First-principles data

Crystal	Symmetry	System	Method	Remark	Result
6-cation-layer α-Al2O3(10-10) slab (corundum, R-3c) in vacuum	-	indexed on a 4.8 × 4.8 × 13.0 Å cell, bare	LDA on r²SCAN+rVV10 geometries	not checked against measurements	E_surf (mean of both faces) 2.57 J/m²; energy relative to the bulk α (corundum, R-3c) phase 822.2 meV per cation; magnitude of the vacuum-level step across the film 0.00 eV
the product complex of the gas-phase ligand exchange Cu(acac)2 + SiH2Cl2 → CuH(acac) + SiHCl2OC(CH3)(CHC(CH3)(O))	-	doublet; acac: acetylacetonate	PBE0-D3(BJ)//ωB97X-D3(BJ)	not checked against measurements	H_rel (298 K, separated reactants as zero) -3.5 kJ mol⁻¹
Br2 on the bare CoSi2(111) surface, terminated by a complete Si-Co-Si trilayer	-	coverage 0.91 per nm², reacted: split into 2 × Br (on Co and Si), 1 Br-Br bond opened	RPBE	-	shortest adsorbate–surface Br–Si distance 2.39 Å
Si32C16O48H32 model of organosilicate glass (SiCOH) in which one bridge in four is CH2	-	reaction Si-O + HCl → Si-Cl + H-O of one molecule with one Si-O bond, at one 1.62 Å bond picked as typical, with the attacked Si bonded to 4 O, and the leaving O to 2 Si at an angle of 144° to the bond	PBE0-D3(BJ) on r²SCAN+rVV10 geometries	not checked against measurements; the glass is a bond-switching model	pre-reaction complex (PRC) formation energy from the free gas molecule and the empty glass host -0.33 eV
H-precovered Mo(110) (10.7 H per nm²) with adsorbed MoOF4	-	1.12 nm² cell	rev-vdW-DF2	-	shortest bond between an Mo atom of the adsorbate and an Mo atom of the surface 2.66 Å; shortest F-Mo distance (adsorbate F, surface Mo) 2.10 Å; shortest O-Mo distance (adsorbate O, surface Mo) 2.07 Å; longest molybdenum-fluorine bond length in the adsorbate 2.04 Å; Mo–O bond length in the adsorbate 2.07 Å
an N dangling bond (backed by three Ga) near the interface of Al2SiO5 on GaN(0001)	-	1.1 Å into the GaN from interface 2, the N face, (000-1), of GaN against Al2SiO5, total charge +1, reaction: among the atoms of N-H + H on an anion, a step that breaks N-H, Al-O, O-H, O-Al, Al-O and Al-O and forms N-H, Al-O, O-Al, Al-O, O-Al and O-H	r²SCAN	one path at one site in one model; a more direct path may be much lower; an end point may not be fully relaxed; more than one step, with one saddle converged; not checked against measurements	ΔE of the transition state vs. lone neutral DB, free H2 and one hole at E_VBM(GaN) -2.19 eV
amorphous InGaZnO4 cooled from the melt at 3 K/ps	-	O atom (bonded to 3 Ga and 1 Zn; to 3 Ga without the defect; 3.98 Å from the defect) at interstitial H (charge -1; as a hydroxyl; nearest metals Ga at 2.4 Å, In at 2.5 Å, Zn at 2.6 Å, In at 2.6 Å and Ga at 3.5 Å)	LAK on r²SCAN geometries	such values missed their lab check; a learned potential made the glass; metals trap two of the electrons, and in HSE06 such forms are almost never as stable as charge +1; includes a lasting rearrangement of the glass	C_Q (e²qQ/h) of ¹⁷O 2.71 MHz
magnesium-doped wurtzite ZnO (50% of cation sites)	-	(0001) film at +3% biaxial strain, one quasi-random Zn24Mg24O48 cell	r²SCAN	the same calculation in r2SCAN+rVV10 missed its lab check	ε_∞,⊥ 3.42; optical dielectric constant along the c-axis 3.48
a free-standing (110) film of 6 cation layers cut from tetragonal (P42/nmc) HfO2	-	indexed on a 3.6 × 3.6 × 5.2 Å cell, at +1.5% biaxial strain, bare, held to its symmetry	r²SCAN+rVV10	not checked against measurements; keeps its phase only while its symmetry is held	interlayer spacing between cation layers 1 and 2 (numbered from the surface, averaged over both faces) 2.561 Å; interlayer spacing between cation layers 2 and 3 (numbered from the surface, averaged over both faces) 2.533 Å; interlayer spacing between cation layers 3 and 4 (numbered from the surface, averaged over both faces) 2.521 Å
the gas-phase ion-pair formation e⁻ + Te(OH) → Te⁺ + OH⁻ + e⁻	-	-	r²SCAN-D4//ωB97X-D3(BJ)	not checked against measurements	thermochemical threshold E_th(0 K) 10.02 eV
[MoO3F(H2O)]⁻ in aqueous solution	-	distorted trigonal bipyramidal, singlet	ωB97M-V/SMD//B3LYP-D4 with no outer waters	-	intrinsic atomic orbital partial charge on molybdenum 1.89 e; IAO charge q(F) of the ligand atom -0.60 e; average oxo ligand charge (IAO) -0.79 e; sum of IAO atomic charges over the coordinated water molecule 0.07 e; IAO charge on the most positive H 0.420 e
Al	Fm-3m	free-standing 0.8 nm thick (100) film, 4 atomic layers, 300 K, current along [001]	PBEsol on rescaled r²SCAN geometries	not checked against measurements	ballistic conductance per unit width for a Fermi level shift of -0.2 eV 15.6 G₀/nm; ballistic conductance per unit width for a Fermi level shift of -0.1 eV 16.2 G₀/nm; ballistic conductance per unit width for a Fermi level shift of +0.1 eV 16.7 G₀/nm; ballistic conductance per unit width for a Fermi level shift of +0.2 eV 16.9 G₀/nm
W(110) (clean surface)	-	C atom (bonded to H, O and C, and to 2 W of the surface) of intact adsorbed MeCHO, coverage 0.88 per nm²	r²SCAN on r²SCAN+rVV10 geometries	-	ground-state Bader charge of C -0.01 e; Q_Bader of C (final state, incl. core-hole charge) -0.72 e; number of electrons gained by the adsorbate on core-hole formation from Bader analysis, which overestimates the charge transfer 0.71
conversion of [Zr(OH)2(H2O)6]²⁺ to [Zr(C2O4)(H2O)6]²⁺ in water with uptake of one C2H2O4 and loss of 2 H2O	-	ligand, in any protonation state: oxalate	r²SCAN-D4/SMD//B3LYP-D4 with no outer waters	not checked against measurements, and ωB97M-V/SMD's mean absolute error on binding constants is 8.1 log units	common logarithm of the reaction equilibrium constant at 25 °C 9.8
the gas-phase dissociative electron attachment e⁻ + TeCl(NEtMe) → Te(NEtMe) + Cl⁻	-	-	PBE0-D3(BJ)//ωB97X-D3(BJ)	not checked against measurements	thermochemical threshold E_th(0 K) -0.77 eV
α-cristobalite SiO2(101) surface with 4.9 single silanol groups per nm²	-	O atom (in C6H15HfO3; bonded to H and Hf; accepting an H bond from O) of the adsorbed product of the step O-Hf(OiPr)3* + H2O → O-Hf(OH)(OiPr)2* + iPrOH (earlier: Hf(OiPr)4 monomer binds at O-H and loses OiPr as iPrOH), coverage 0.61 per nm²	r²SCAN ΔSCF on r²SCAN+rVV10 geometries	its lab check passed, but had no case like this; the product may have lower forms	O 1s binding energy (referenced to the vacuum level of the adsorbate-free surface, calibrated to one measured line) 537.61 eV; O 1s CLS relative to the substrate component -0.36 eV; O 1s initial-state shift vs. the substrate line -0.32 eV; final-state contribution to the O 1s core-level shift relative to the substrate peak -0.04 eV
barium-doped HfO2, monoclinic P21/c polymorph, 6.25% cation-site substitution, 3.12% of O sites vacant as compensation	-	stress-free, one quasi-random Hf30Ba2O62 cell	DFT-LDA	-	direction-averaged clamped-strain static permittivity 18.3; smallest principal value of ε_r^S (static) 15.6; ε_2^S (static, ε_1^S ≤ ε_2^S ≤ ε_3^S, principal values) 18.3; highest principal component of the static clamped-strain permittivity 20.9
clean (100) surface of TiN	-	butyltrihydroxysilane adsorbed, 1.16 nm² cell	rev-vdW-DF2//r²SCAN+rVV10	not checked against measurements	energy of molecular adsorption, with negative values meaning bound -1.76 eV
4H-SiC (space group P6₃mc) with 1.56% of the Si atoms replaced by Al (7.6×10²⁰ cm⁻³)	-	periodic array of neutral dopants, site beside 4 C (hexagonal), at the undoped r2SCAN lattice, site symmetry 3m, no spin-orbit coupling	r²SCAN	the same calculation in HSE06 missed its lab check; another form is close in energy, and other methods may prefer it	calculated change in the gap between the host-like VBM and CBM on doping -0.024 eV
3R-MoS2	-	Fe in an interstitial position	HSE	a lower state may be missing; a further charge may be stable; this method missed its lab check	q_max (stable charge states) 2 e; lowest stable defect charge state 0.00 e
the gas-phase dissociation SiFClBr2⁻ → SiFClBr⁻ + Br	-	-	ωB97M-V//ωB97X-D3(BJ)	not checked against measurements	E_diss at 0 K 1.95 eV
a 5-atom Pt cluster on bare cubic TaN(100), distorted	-	unreacted with the surface	RPBE	the same calculation in r2SCAN+rVV10 missed its lab check; a soft, vacancy-free slab, unlike the real crystal	energy of the heaped or upright form less the flat-lying form 1.63 eV
aqueous [Ge(C6H4O7)(OH)2(H2O)]²⁻	-	octahedral, singlet, ligand bound by 1 alcohol O and 2 carboxyl O; ligand, in any protonation state: citrate	B3LYP-D4/C-PCM with no outer waters	-	maximum harmonic frequency ω_max 3803 cm-1
a vacancy of Ru in amorphous Ru50Ta50	-	mean over sites	RPBE on r²SCAN geometries	not checked against measurements; a learned potential made the glass; only 2 sites gave a value; sites were chosen for an easy hop of the host's atom	activation barrier for an adjacent Ru atom to fill the vacancy 0.62 eV
H interstitial in amorphous In-Ga-Zn-O (In:Ga:Zn = 1:1:4)	-	-	DD-PBE0	a learned potential made the glass; the activation energy is too high, to judge by measurements	SD across samples of the long-range migration barrier (from the deepest site), charge +1 0.12 eV
Si-I	-	Sn at a substitutional site next to N in an interstitial position, charge 0, Cs symmetry, local vibrational mode: the 3rd highest of 3, mostly of atoms other than the defect's N	RPBE at r²SCAN's lattice	-	harmonic mode frequency ω (64-site supercell, Brillouin zone sampled at one point) 534 cm-1
ZrCp(NMe2)3 adsorbed on bare C54-TiSi2(001)	-	coverage 0.64 per nm², reacted: split into ZrC9H17N2 (on Si and Ti) and C2H6N (on Ti), 1 Zr-N bond opened	rev-vdW-DF2	not checked against measurements; the thin slab distorts; the surface is metastable, as it has a lower form; other products may be lower	reactive adsorption energy from the gas (negative if exothermic) -2.61 eV
Ir(557)	Fm-3m	unreconstructed, vicinal to (111)	GGA-PBEsol	not checked against measurements	E_surf 2.95 J/m²
gaseous SiMe3(CF3)	-	name: trimethyl(trifluoromethyl)silane	ωB97M-V//ωB97X-D3(BJ)	-	C 2p character of the vertically ionized orbital 42 %; F 2p character of the vertically ionized orbital 24 %; Si 3p character of the vertically ionized orbital 16 %; C 2s character of the vertically ionized orbital 8 %; H 1s character of the vertically ionized orbital 7 %; rms radius of the orbital vacated by ionization without geometry relaxation 2.0 Å
amorphous oxide with a metal composition of In:Ga:Zn = 1:1:2	-	In atom (bonded to 6 O; 3.56 Å from the defect) at an O vacancy holding one H (charge -1; as H on metal; the missing O was bonded to 3 In and 1 Zn; nearest metals Zn at 1.9 Å, In at 2.2 Å, In at 2.6 Å, In at 3.1 Å and Zn at 3.7 Å)	LAK on r²SCAN geometries	such values missed their lab check, which had only other elements; a learned potential made the glass; metals trap two of the electrons, and in HSE06 such forms are almost never as stable as charge +1; includes a lasting rearrangement of the glass	quadrupole coupling constant C_Q of ¹¹⁵In 128 MHz
gaseous tert-butanethiol (tBuSH)	-	S atom (bonded to H and C), isolated molecule	r²SCAN ΔSCF on r²SCAN+rVV10 geometries	-	binding energy E_b of the sulfur 2p3/2 level with respect to the vacuum level on a scale anchored to one measured peak 168.75 eV; E_B(S 2p3/2) − E_B(S 2p3/2 of S bonded to 2 H in gas-phase H2S) -1.45 eV; initial-state term of ΔE_B(S 2p3/2) relative to S attached to 2 H in H2S gas -0.58 eV; core-hole screening part of the S 2p3/2 CLS relative to S coordinated to 2 H in an isolated H2S molecule -0.87 eV
Cl–Co pair (neutral atoms, isolated)	-	lowest electronic state found, relative to the separate atoms	scalar-relativistic Hartree-Fock	not checked against measurements	E_int at R = 1.8 Å -0.559 eV